Simulation summary

CrIr2Sn (Fm-3m) / hybrid DFT (HSE06) (remark: doubtful: it includes the strain energy of another functional's geometry) / enthalpy of formation -0.22 eV atom⁻¹
SrCu4Sb4 (No. 87) / DFT (PBEsol) / DOS within ~0.2 eV of EF 0.310 states/eV per atom / Voigt–Reuss–Hill shear modulus 17.21 GPa / E_VRH 46.91 GPa / C11 88.14 GPa / C12 25.52 GPa / C13 46.74 GPa
AgZrP2 (No. 129) / DFT (PBEsol) / lowest q = 0 optical phonon frequency ν_opt (minus sign if imaginary) -59.20 1/cm
Sc5IrIn4 (No. 123), -0.5% isotropic strain within the (001) plane / DFT (r2SCAN) / a 3.196 angstrom / c-axis lattice parameter 20.78 angstrom / ρ 6.856 g/cm³ / mean nearest-neighbour distance 3.022 angstrom / smallest first-neighbour distance of indium 3.115 angstrom / longest In bond length in the first coordination shell 3.203 angstrom
rhombohedral Al4C3 (No. 166), under +2.25% shear between [0001] and [11-20] / r2SCAN+rVV10 / directionally averaged hole effective mass (harmonic mean) 0.743 mₑ / ΔE vs. the undeformed cell 2.067 meV/atom / shearing stress 2.607 GPa
Ti4AgAl5 (No. 123), under uniaxial strain of +1.6% in the [001] direction / DFT (r2SCAN) / DOS within ~0.2 eV of EF 0.653 states/eV per atom / ΔE vs. the undeformed cell 1.398 meV/atom / σ_uniaxial (tensile > 0) 1.778 GPa
Nb5Cu (No. 123) / SevenNet-l3i5 (machine-learned potential) / cell volume per atom 17.4 A^3/atom
ordered Hf0.5Zr0.5Ni4As2 (No. 65), +2% isotropic strain within the (100) plane / DFT (r2SCAN) / cell volume per atom 13.4 A^3/atom
CrAs2 (No. 187) / vdW-DF / lowest q = 0 optical phonon frequency ν_opt (minus sign if imaginary) 146.7 1/cm
BaCaRuInO6 (No. 216) / hybrid DFT (HSE06) (remark: not the ground state) / magnetization M 0.30 μ_B/atom
VSe5 (No. 63), ferromagnetic (001) sheets with alternating magnetization / HSE06+D3(BJ) / maximum atom-resolved spin moment 1.409 Bohr magnetons
Au8In2Bi (No. 2), -1.6% isotropic strain within the (100) plane / DFT (PBEsol) / calculated band gap Eg 0.00 eV